Simulation summary

Task: estimate the r²SCAN result for an O atom (neighbours Ga at 1.78 Å (which has 3 O), Zn at 1.96 Å (4 O), Zn at 2.02 Å (4 O); 3.41 Å from the defect) at an O vacancy (charge +2; the missing O was bonded to 1 In, 1 Ga and 2 Zn; nearest metals Zn at 2.4 Å, In at 2.5 Å, Zn at 2.7 Å, Zn at 2.9 Å and Ga at 3.0 Å) in amorphous phase of In-Ga-Zn-O with 1:1:2 cation stoichiometry (remark: such values missed their lab check; a learned potential made the glass; includes a lasting rearrangement of the glass).
Answer: quadrupole coupling C_Q of ¹⁷O 4.77 MHz and field-gradient asymmetry η 0.64

Q: What does r²SCAN give for an O atom (bonded to 2 Ga and 1 Zn at 1.77 to 1.88 Å) in amorphous GaZnO_x (Ga/Zn = 5/1) (quenched, defect-free, sample ID 2) (remark: such values missed their lab check; a learned potential made the glass)?
A: The quadrupole coupling C_Q of ¹⁷O is 5.12 MHz and the field-gradient asymmetry η is 0.55.

Task: estimate the HSE06 on r2SCAN geometries result for an O atom (bonded to 2 In, 1 Ga and 1 Zn; 3.82 Å from the defect) at interstitial H (charge +1; as a hydroxyl; nearest metals Zn at 2.6 Å, In at 2.6 Å, In at 2.7 Å, Ga at 3.3 Å and Ga at 3.6 Å) in InGaZnO4 (amorphous, low density, 4.75 g/cm³) (remark: such values missed their lab check; a learned potential made the glass; includes a lasting rearrangement of the glass; the sign means little, as η is near 1).
Answer: quadrupole coupling C_Q of ¹⁷O -2.90 MHz

Task: estimate the HSE06 on r2SCAN geometries result for an O atom (bonded to 3 Ga and 1 Zn; 3.84 Å from the defect) at an O vacancy (charge +2; the missing O was bonded to 1 In and 2 Ga; nearest metals Ga at 2.1 Å, Ga at 2.3 Å, Ga at 2.5 Å, In at 2.9 Å and Ga at 2.9 Å) in amorphous phase of In-Ga-Zn-O with 1:4:1 cation stoichiometry (remark: such values missed their lab check; a learned potential made the glass).
Answer: quadrupole coupling C_Q of ¹⁷O 3.09 MHz

Task: estimate the HSE06 on r2SCAN geometries result for an O atom (bonded to 4 Ga; 3.59 Å from the defect) at interstitial H (charge -1; as H on metal; nearest metals Ga at 1.6 Å, Ga at 2.5 Å, Ga at 2.6 Å, Ga at 2.8 Å and Ga at 3.7 Å) in amorphous form of Ga2O3 (remark: such values missed their lab check; a learned potential made the glass; usually not the lowest form at this charge; includes a lasting rearrangement of the glass).
Answer: quadrupole coupling C_Q of ¹⁷O -2.85 MHz

Q: What does HSE06 on r2SCAN geometries give for an O atom (bonded to 3 In and 1 Ga; 3.26 Å from the defect) at interstitial H (charge +1; as a hydroxyl; nearest metals In at 2.5 Å, In at 2.7 Å, In at 2.8 Å, Zn at 2.8 Å and In at 2.9 Å) in amorphous phase of In-Ga-Zn-O with 2:1:2 cation stoichiometry (remark: such values missed their lab check; a learned potential made the glass; includes a lasting rearrangement of the glass)?
A: The quadrupole coupling C_Q of ¹⁷O is 3.40 MHz.

Task: estimate the LAK on r2SCAN geometries result for an O atom (bonded to 3 In and 1 Zn at 1.97 to 2.50 Å) in amorphous InZnO_x (In/Zn = 1/1) (quenched, defect-free, sample ID 1) (remark: such values missed their lab check; a learned potential made the glass).
Answer: quadrupole coupling C_Q of ¹⁷O -2.24 MHz

Q: What does LAK on r2SCAN geometries give for an O atom (bonded to 4 In; 3.28 Å from the defect) at interstitial H (charge +1; as a hydroxyl; nearest metals Zn at 2.5 Å, Ga at 2.5 Å, In at 2.6 Å, Ga at 2.7 Å and In at 2.8 Å) in amorphous phase of In-Ga-Zn-O with 2:1:1 cation stoichiometry (remark: such values missed their lab check; a learned potential made the glass)?
A: The quadrupole coupling C_Q of ¹⁷O is -2.92 MHz.

Task: estimate the HSE06 on r2SCAN geometries result for an O atom (bonded to 2 In and 2 Zn; 3.86 Å from the defect) at an O vacancy holding one H (charge -1; as H on metal; the missing O was bonded to 1 In, 1 Ga and 1 Zn; nearest metals Ga at 1.6 Å, In at 2.2 Å, Zn at 2.9 Å, In at 3.3 Å and In at 3.5 Å) in amorphous phase of In-Ga-Zn-O with 5:1:6 cation stoichiometry (remark: such values missed their lab check; a learned potential made the glass; it may ionize in a larger cell; metals trap two of the electrons, and in HSE06 such forms are almost never as stable as charge +1).
Answer: quadrupole coupling C_Q of ¹⁷O 5.01 MHz

Task: estimate the HSE06 on r2SCAN geometries result for an O atom (bonded to 1 In and 2 Ga; 2.68 Å from the defect) at an O vacancy (charge 0; the missing O was bonded to 3 In and 1 Ga; nearest metals In at 1.4 Å, Ga at 2.1 Å, In at 2.3 Å, In at 2.6 Å and Zn at 3.3 Å) in amorphous phase of In-Ga-Zn-O with 3:2:1 cation stoichiometry (remark: such values missed their lab check; a learned potential made the glass; it may ionize in a larger cell; the sign means little, as η is near 1).
Answer: quadrupole coupling C_Q of ¹⁷O -5.30 MHz

Q: What does r2SCAN with semicore states give for an O atom (bonded to 4 In at 2.10 to 2.35 Å) in amorphous phase of In-Ga-Zn-O with 3:1:1 cation stoichiometry (quenched, defect-free, sample ID 2) (remark: such values missed their lab check; a learned potential made the glass)?
A: The quadrupole coupling C_Q of ¹⁷O is 3.16 MHz.

Task: estimate the LAK on r2SCAN geometries result for an O atom (bonded to 1 Ga and 2 Zn; 3.81 Å from the defect) at interstitial H (charge -1; as a hydroxyl; nearest metals Ga at 2.5 Å, Ga at 2.5 Å, Zn at 2.5 Å, Zn at 2.6 Å and Zn at 2.8 Å) in amorphous GaZnO_x (Ga/Zn = 1/1) (remark: such values missed their lab check; a learned potential made the glass; metals trap two of the electrons, and in HSE06 such forms are almost never as stable as charge +1; the sign means little, as η is near 1).
Answer: quadrupole coupling C_Q of ¹⁷O -4.30 MHz

Q: What does r2SCAN with semicore states give for an O atom (bonded to 3 In and 1 Zn at 1.89 to 2.49 Å) in amorphous phase of In-Ga-Zn-O with 3:1:2 cation stoichiometry (quenched, defect-free, sample ID 3) (remark: such values missed their lab check; a learned potential made the glass; the sign means little, as η is near 1)?
A: The quadrupole coupling C_Q of ¹⁷O is -1.51 MHz.

Q: What does LAK on r2SCAN geometries give for an O atom (bonded to 2 In and 1 Ga; 3.90 Å from the defect) at an O vacancy (charge +2; the missing O was bonded to 1 In and 2 Ga; nearest metals Ga at 1.7 Å, Ga at 1.8 Å, In at 2.1 Å, Ga at 3.0 Å and Ga at 3.2 Å) in amorphous In-Ga oxide (In:Ga = 1:1) (remark: such values missed their lab check; a learned potential made the glass)?
A: The quadrupole coupling C_Q of ¹⁷O is 4.40 MHz.

Task: estimate the r2SCAN with semicore states result for an O atom (bonded to 1 In and 2 Ga at 1.84 to 2.18 Å) in amorphous InGaO_x (In/Ga = 3/1) (quenched, defect-free, sample ID 3) (remark: such values missed their lab check; a learned potential made the glass).
Answer: quadrupole coupling C_Q of ¹⁷O 3.84 MHz

Task: estimate the r²SCAN result for an O atom (bonded to 3 In and 1 Zn at 2.04 to 2.13 Å) in amorphous InZnO_x (In/Zn = 5/1) (quenched, defect-free, sample ID 1) (remark: such values missed their lab check; a learned potential made the glass).
Answer: quadrupole coupling C_Q of ¹⁷O -3.00 MHz and field-gradient asymmetry η 0.60

Task: estimate the LAK on r2SCAN geometries result for an O atom (bonded to 4 In at 2.05 to 2.43 Å) in amorphous InGaO_x (In/Ga = 2/1) (quenched, defect-free, sample ID 2) (remark: such values missed their lab check; a learned potential made the glass).
Answer: quadrupole coupling C_Q of ¹⁷O -3.01 MHz

Task: estimate the r2SCAN with semicore states result for an O atom (bonded to 1 In and 2 Zn at 1.89 to 2.04 Å) in amorphous phase of In-Ga-Zn-O with 4:2:3 cation stoichiometry (quenched, defect-free, sample ID 2) (remark: such values missed their lab check; a learned potential made the glass).
Answer: quadrupole coupling C_Q of ¹⁷O 3.91 MHz

Q: What does HSE06 on r2SCAN geometries give for an O atom (bonded to 1 In and 2 Ga; 2.76 Å from the defect) at an O vacancy holding one H (charge +1; as H on metal; the missing O was bonded to 1 In and 2 Ga; nearest metals Ga at 1.7 Å, In at 2.0 Å, Ga at 2.8 Å, Ga at 2.9 Å and Ga at 3.3 Å) in amorphous phase of In-Ga-Zn-O with 2:3:1 cation stoichiometry (remark: such values missed their lab check; a learned potential made the glass)?
A: The quadrupole coupling C_Q of ¹⁷O is 4.99 MHz.

Task: estimate the r²SCAN result for an O atom (bonded to 1 In and 2 Ga; 3.43 Å from the defect) at interstitial H (charge -1; as H on metal; nearest metals In at 1.8 Å, In at 1.9 Å, Ga at 2.7 Å, Ga at 3.2 Å and In at 3.4 Å) in amorphous phase of In-Ga-Zn-O with 2:2:1 cation stoichiometry (remark: such values missed their lab check; a learned potential made the glass; usually not the lowest form at this charge).
Answer: quadrupole coupling C_Q of ¹⁷O 5.18 MHz and field-gradient asymmetry η 0.65

Q: What does r²SCAN give for an O atom (bonded to 3 In; 2.93 Å from the defect) at interstitial H (charge -1; as a hydroxyl; nearest metals Zn at 2.6 Å, In at 2.6 Å, Zn at 3.0 Å, In at 3.0 Å and In at 3.2 Å) in amorphous phase of In-Ga-Zn-O with 5:1:3 cation stoichiometry (remark: such values missed their lab check; a learned potential made the glass; it may ionize in a larger cell; metals trap two of the electrons, and in HSE06 such forms are almost never as stable as charge +1; includes a lasting rearrangement of the glass)?
A: The quadrupole coupling C_Q of ¹⁷O is 3.99 MHz and the field-gradient asymmetry η is 0.35.

Q: What does LAK on r2SCAN geometries give for an O atom (bonded to 1 In and 3 Zn; 3.85 Å from the defect) at interstitial H (charge -1; as a hydroxyl; nearest metals Zn at 2.2 Å, Zn at 2.3 Å, In at 2.5 Å, In at 2.6 Å and In at 2.6 Å) in amorphous InZnO_x (In/Zn = 1/3) (remark: such values missed their lab check; a learned potential made the glass; it may ionize in a larger cell; metals trap two of the electrons, and in HSE06 such forms are almost never as stable as charge +1; includes a lasting rearrangement of the glass)?
A: The quadrupole coupling C_Q of ¹⁷O is 1.95 MHz.

Q: What does LAK on r2SCAN geometries give for an O atom (bonded to 1 In, 1 Ga and 2 Zn; to 3 Zn without the defect; 2.38 Å from the defect) at interstitial H (charge -1; as H on metal; nearest metals Zn at 1.6 Å, Zn at 1.9 Å, Zn at 2.8 Å, Zn at 3.0 Å and In at 3.1 Å) in amorphous phase of In-Ga-Zn-O with 2:1:3 cation stoichiometry (remark: such values missed their lab check; a learned potential made the glass; the structure isn't a minimum in HSE06; usually not the lowest form at this charge)?
A: The quadrupole coupling C_Q of ¹⁷O is -2.80 MHz.

Task: estimate the LAK on r2SCAN geometries result for an O atom (bonded to 4 In; 2.65 Å from the defect) at an O vacancy holding one H (charge -1; as H on metal; the missing O was bonded to 2 In and 1 Ga; nearest metals In at 1.7 Å, In at 1.8 Å, In at 2.1 Å, In at 3.0 Å and In at 3.6 Å) in amorphous In-Ga-Zn oxide (In:Ga:Zn = 4:1:1) (remark: such values missed their lab check; a learned potential made the glass; it may ionize in a larger cell; metals trap two of the electrons, and in HSE06 such forms are almost never as stable as charge +1).
Answer: quadrupole coupling C_Q of ¹⁷O 1.79 MHz

Task: estimate the r2SCAN with semicore states result for an O atom (bonded to 4 In at 2.07 to 2.28 Å) in amorphous form of In2O3 (quenched, defect-free, sample ID 4) (remark: such values missed their lab check; a learned potential made the glass).
Answer: quadrupole coupling C_Q of ¹⁷O 3.40 MHz

Q: What does LAK on r2SCAN geometries give for an O atom (bonded to 3 Ga; 2.80 Å from the defect) at an O vacancy (charge +2; the missing O was bonded to 3 Ga; nearest metals Ga at 1.9 Å, Ga at 1.9 Å, Ga at 2.4 Å, Zn at 2.7 Å and Zn at 3.1 Å) in amorphous In-Ga-Zn oxide (In:Ga:Zn = 1:3:2) (remark: such values missed their lab check; a learned potential made the glass)?
A: The quadrupole coupling C_Q of ¹⁷O is 4.00 MHz.

Task: estimate the HSE06 on r2SCAN geometries result for an O atom (bonded to 4 In; 3.49 Å from the defect) at interstitial H (charge -1; as H on metal; nearest metals Zn at 1.6 Å, In at 2.1 Å, In at 3.1 Å, In at 3.6 Å and Zn at 3.6 Å) in amorphous In-Zn oxide (In:Zn = 2:1) (remark: such values missed their lab check; a learned potential made the glass; usually not the lowest form at this charge; the sign means little, as η is near 1).
Answer: quadrupole coupling C_Q of ¹⁷O -2.18 MHz

Task: estimate the LAK on r2SCAN geometries result for an O atom (bonded to 1 In, 1 Ga and 1 Zn; 2.44 Å from the defect) at interstitial H (charge -1; as a hydroxyl; nearest metals Zn at 2.4 Å, Zn at 2.4 Å, Ga at 3.1 Å, In at 3.4 Å and Ga at 3.4 Å) in amorphous phase of In-Ga-Zn-O with 1:1:4 cation stoichiometry (remark: such values missed their lab check; a learned potential made the glass; metals trap two of the electrons, and in HSE06 such forms are almost never as stable as charge +1).
Answer: quadrupole coupling C_Q of ¹⁷O 4.35 MHz